Calculated properties

chalcopyrite copper aluminum disulfide | hybrid DFT (HSE06) | calculated E<sub>gap</sub> 3.04 eV [experiment: band gap 3.49 eV (chalcopyrite, 300 K, direct, electroreflectance)]
BaCP<sub>2</sub> [R-3m], (10-10) surface plane, 7.5 Å thick | DFT (PBEsol) | calculated E<sub>gap</sub> 1.03 eV
ordered ZnS<sub>0.75</sub>Se<sub>0.25</sub> [P3m1], (11-20) surface plane, 9.6 Å thick | hybrid DFT (HSE06) | calculated E<sub>gap</sub> 3.47 eV
Cd4SeS3 [Pm-3m] | DFT (PBE) | calculated E<sub>gap</sub> 0.00 eV
Al<sub>2</sub>Ga<sub>2</sub>C<sub>3</sub> [R-3m] | DFT (PBE) | calculated E<sub>gap</sub> 0.35 eV
lithium fluoride (LiF) | mBJ | calculated E<sub>gap</sub> 12.32 eV [experiment: band gap 14.2 eV (single crystal, direct)]
Li2TaNbO6 [Amm2] | hybrid DFT (HSE06) | calculated E<sub>gap</sub> 4.89 eV
zinc blende aluminum phosphide, (110) surface plane, 11.6 Å thick | hybrid DFT (HSE06) | calculated E<sub>gap</sub> 1.94 eV [experiment: bulk AlP (zincblende, F-43m): band gap 2.45 eV (298 K, indirect)]
WMoVTaO<sub>11</sub> [R3m] | hybrid DFT (HSE06) | calculated E<sub>gap</sub> 2.46 eV
SnO2 [P6422] | hybrid DFT (HSE06) | calculated E<sub>gap</sub> 3.71 eV [experiment: SnO2 (P42/mnm): band gap 3.7 eV (n-type)]
bismuth (Bi), (0001) film, approximately 8 Å thick, with Sn on the outermost Bi sites | WC | calculated E<sub>gap</sub> 0.00 eV
ordered Cd<sub>0.5</sub>Zn<sub>0.5</sub>S [P3m1], (11-20) surface plane, 8.0 Å thick | DFT (PBE) | calculated E<sub>gap</sub> 2.11 eV